LAK on r2SCAN geometries gives an O atom (bonded to 1 In, 1 Ga and 1 Zn; 3.92 Å from the defect) at interstitial H (charge +1; as a hydroxyl; nearest metals Zn at 2.4 Å, In at 2.5 Å, In at 2.7 Å, In at 2.7 Å and Zn at 3.6 Å) in amorphous InGaZnO4 of low density (5.24 g/cm³) (remark: such values missed their lab check; a learned potential made the glass) a quadrupole coupling C_Q of ¹⁷O of 4.41 MHz.